| compound | symmetry | case | method | remark | result | experiment |
|---|---|---|---|---|---|---|
| CdSnP2 | No. 115 | - | SevenNet-l3i5 (machine-learned potential) | - | C44 32.99 GPa; Hill-averaged Poisson ratio 0.295; v_L (polycrystal) 4.312 km/s; transverse acoustic velocity v_T in polycrystalline form 2.327 km/s; θ_D from the mean sound velocity 260.1 K | CdSnP2 (chalcopyrite, I-42d): Debye temperature 264 K |
| U2Zr | No. 191 | - | PBEsol | - | E_form 0.12 eV atom⁻¹ | - |
| Ba2NiCu3Si2 | No. 156 | - | MACE-MPA-0 (machine-learned potential) | without LO-TO splitting | maximum zone-center phonon frequency (no LO-TO splitting) 302 1/cm | - |
| Rb2Na3Br5 | C2/m | -0.5% uniaxial strain along [001] | rSCAN | - | calculated direct band gap 4.571 eV | - |